[r²SCAN] indium gallium aluminum nitride (InGa₄Al₃N₈) [P3m1], neutral N vacancy (site 8 of 8), 48-atom supercell: average nearest-neighbor outward relaxation at the defect site = 0.054 Å, largest displacement of a host atom = 0.139 Å
[r²SCAN] magnesium rhodium silicide (MgRh₆Si₄) [P6̄m2], neutral Rh vacancy (5-fold site), 33-atom supercell: average nearest-neighbor outward relaxation at the defect site = -0.013 Å, largest displacement of a host atom = 0.106 Å
[r²SCAN] LaMn₂BSi₂ [P4/mmm], neutral Si antisite on the Mn site, 24-atom supercell: average nearest-neighbor outward relaxation at the defect site = 0.006 Å, largest displacement of a host atom = 0.107 Å
[r²SCAN] Au-Cu compound AuCu₂ [P6₃/mmc], neutral Cu vacancy (6-fold site), 36-atom supercell (remark: doubtful: the result may have an error that comes from the set-up or the analysis): average nearest-neighbor outward relaxation at the defect site = -0.127 Å